Computed values

Calculations on a 2D sheet of In₂Bi₂Sb₂Te₉ (Cm) (layer number N = 1) with r2SCAN (remark: doubtful) yield an ionization energy of 5.2 eV.
With r2SCAN+D3(BJ), we obtain for a sheet of NiO2 (P63mc) (3 layers) an ionization energy of 8.5 eV.
With HISS, we obtain for the (001) surface plane of alpha-AlLiSi₂O₆ (4.9-Å-thick slab) an ionization energy of 8.0 eV.
With r2SCAN, we obtain for the (001) surface plane of InRbPo (Cmcm) (13.8-Å-thick slab) an ionization energy of 3.4 eV.
Calculations on the (100) surface plane of Li₂RbF₃ (Immm) (3.8-Å-thick slab) with HSE06 yield an ionization energy of 8.3 eV.
Calculations on a 2D sheet of SnNaBr₃ with LDA yield an ionization energy of 6.6 eV.
Calculations on the (100) surface plane of AuAgCs₂Cl₆ (I4/mmm) (14.4-Å-thick slab) with r2SCAN yield an ionization energy of 6.3 eV.
With r2SCAN+D3(BJ), we obtain for a 2D sheet of Hf₂SSe₃ (P2/m) (2-layer) an ionization energy of 6.0 eV.
Calculations on a 2D sheet of Ga₂InTe₃ (Cm) (2-layer) with r2SCAN+D3(BJ) yield an ionization energy of 5.1 eV.
With rev-vdW-DF2, we obtain for a sheet of MgBi2Te4 (R-3m) (1 layer) an ionization energy of 5.4 eV.
With HSEsol, we obtain for a sheet of HfZrTiS6 an ionization energy of 6.8 eV.
With HSE06+D3, we obtain for a 2D sheet of SbSeCl (R-3m) (layer number N = 1) (remark: doubtful) an ionization energy of 7.1 eV.
Calculations on the (001) surface plane of powellite (MoCaO₄) (5.7-Å-thick slab) with LDA yield an ionization energy of 7.6 eV.
Calculations on a (100) slab of SrS₃ (approx. thickness 13 Å, O instead of the outermost S) with sX-LDA (remark: doubtful: the cells may differ in a second way, such as a distortion that only some of them made, so their differences needn't come from the stated change) yield an ionization energy of 5.3 eV.
With HSEsol, we obtain for the (010) surface plane of Cd₂P₃I (C2/c) (13.9-Å-thick slab) an ionization energy of 4.9 eV.
Calculations on the (010) surface plane of PbCdAsP (Cc) (8.6-Å-thick slab) with WC yield an ionization energy of 4.9 eV.